Simulation summary

According to r2SCAN, rhombohedral Y2Ru3Cu (space group R-3m) has an energy of formation of -0.30 eV/atom.
At the SG4 level, cubic CuZnIn (space group F-43m) shows a volume of 17.7 Å³/atom.